optB88-vdW//r2SCAN+rVV10 predicts that the reaction SiH3Cl → SiH3* + Cl* (opening one of the surface's Si-O bonds) on dried a-SiO2 substrate with strained Si exposed at the surface and free OH at 1.4 groups/nm² (surface cell area 1.45 nm²) (remark: not checked against measurements; one patch of a glass that a learned potential made; the slab has a lower form) has an adsorbed-product state energy with respect to the isolated reactants of -1.41 eV.

RPBE//rev-vdW-DF2 predicts that the elementary step Ir(acac)(CO)2* → Ir(CO)2* + acac* over Ir(211) (acac: acetylacetonate) (remark: this method puts whole depositions too far uphill) has a reaction energy relative to isolated adsorbed species, without coadsorbate interactions of -1.01 eV.

r2SCAN+rVV10 predicts that the reaction [C4H9S]* + HfCp(NMe2)3 → NMe2* + [C4H9S]Hf(C5H5)(NMe2)2* (HfCp(NMe2)3 = (cyclopentadienyl)tris(dimethylamido)hafnium) at a full inhibitor layer of diethyl sulfide (bound by Et2S → C4H9S* + ½ H2; 2.7 per nm²) on bare copper(111) (surface cell area 1.48 nm²) (remark: not checked against measurements) has an adsorbed-product state energy with respect to the isolated reactants of 0.97 eV.

optB88-vdW//r2SCAN+rVV10 predicts that the reaction Mo(PhEt)2 → C16H19Mo* + H* (by C-H scission; Mo(PhEt)2 = bis(ethylbenzene)molybdenum) at a full inhibitor layer of acetylacetone (enol) (bound by Hacac → C5H7O2* + ½ H2; 2.7 per nm²) on bare tungsten(110) (surface cell area 1.48 nm²) (remark: not checked against measurements) has an adsorbed-product state energy with respect to the isolated reactants of 0.74 eV.